DFT results

With WC, we obtain for copper(II) sulphide (CuS) [P42/mmc] (+1.6% [100] uniaxial strain) a density of states N(E) averaged over approximately E_F ± 0.2 eV of 0.378 states/eV per atom and a ⟨v_F⟩ of 6.438 10⁵ m/s.

Calculations on ordered Sn0.1Ge0.7Si0.2 [R3m] (-1% (0001) biaxial strain) with PBE yield a density of states N(E) averaged over approximately E_F ± 0.2 eV of 0.062 states/eV per atom, a strain energy of 2.385 meV atom⁻¹ and an average in-plane stress (tensile positive) of -1.444 GPa.

With PBE, we obtain for ordered CoGe0.5Si0.5 [P21/m] a density of states N(E) averaged over approximately E_F ± 0.2 eV of 0.560 states/eV per atom, a degree of spin polarisation around E_F of -26.36 % and a maximum site-projected spin moment of 0.385 Bohr magnetons.

With PBE, we obtain for an ultrathin sheet of SnSeTe a density of states N(E) averaged over approximately E_F ± 0.2 eV of 0.590 states/eV per atom.

With r²SCAN, we obtain for CaCu5-type lanthanum pentanickel [P6/mmm] (+0.5% (0001) biaxial strain) a density of states N(E) averaged over approximately E_F ± 0.2 eV of 0.692 states/eV per atom, a degree of spin polarisation around E_F of -55.69 % and a maximum site-projected spin moment of 0.427 Bohr magnetons.

Calculations on WTcO6 [P4/mmm] (fixed ReTcO6 cell) with PBEsol yield a density of states N(E) averaged over approximately E_F ± 0.2 eV of 0.184 states/eV per atom.

Calculations on SbNbAs2F2 [P-6m2] with LDA+U yield a density of states N(E) averaged over approximately E_F ± 0.2 eV of 0.307 states/eV per atom.

With LDA, we obtain for MgZn [P-6m2] (-0.75% biaxial strain in the (0001) plane) a density of states N(E) averaged over approximately E_F ± 0.2 eV of 0.296 states/eV per atom, a ⟨v_F⟩ of 10.87 10⁵ m/s, a strain energy of 0.721 meV atom⁻¹ and an average in-plane stress (tensile positive) of -0.664 GPa.

With PBEsol, we obtain for MnRu3 [Pmmm] a density of states N(E) averaged over approximately E_F ± 0.2 eV of 1.121 states/eV per atom, a ⟨v_F⟩ of 3.870 10⁵ m/s, a degree of spin polarisation around E_F of 6.28 % and a maximum site-projected spin moment of 1.922 Bohr magnetons.

Calculations on ScIn3B3 [R3m] with PBE yield a density of states N(E) averaged over approximately E_F ± 0.2 eV of 0.396 states/eV per atom.

With PBE+D3(BJ), we obtain for Cu2AsBr [P3m1] (+3% uniaxial strain along [11-20], other dimensions held) a density of states N(E) averaged over approximately E_F ± 0.2 eV of 0.371 states/eV per atom, a ⟨v_F⟩ of 4.856 10⁵ m/s, a strain energy of 3.358 meV atom⁻¹ and a uniaxial stress (tension positive) of 1.640 GPa.

Calculations on PtPd2NiSi4 [Pm] (-1% [100] uniaxial strain) with PBE yield a density of states N(E) averaged over approximately E_F ± 0.2 eV of 0.277 states/eV per atom.

With r²SCAN, we obtain for L10 NiFe [P4/mmm] a density of states N(E) averaged over approximately E_F ± 0.2 eV of 0.569 states/eV per atom, a ⟨v_F⟩ of 5.226 10⁵ m/s, a degree of spin polarisation around E_F of -50.93 % and a maximum site-projected spin moment of 2.844 Bohr magnetons. Experiment gives Fe0.5Ni0.5 (alloy, Fm-3m) an ordered moment of 2.54 μB (single crystal, for Fe, 300 K, disordered, neutron scattering).

Calculations on Hf2Ti2CN3 [Cm] (-0.8% (001) biaxial strain) with revTPSS yield a density of states N(E) averaged over approximately E_F ± 0.2 eV of 0.345 states/eV per atom.

Calculations on YAg [Cmcm] (on the lattice of CaAg) with r²SCAN yield a density of states N(E) averaged over approximately E_F ± 0.2 eV of 1.043 states/eV per atom and a ⟨v_F⟩ of 3.405 10⁵ m/s.

Calculations on orthorhombic nickel monogermanide [Pnma] (under 9 GPa) with MS2 yield a density of states N(E) averaged over approximately E_F ± 0.2 eV of 0.248 states/eV per atom.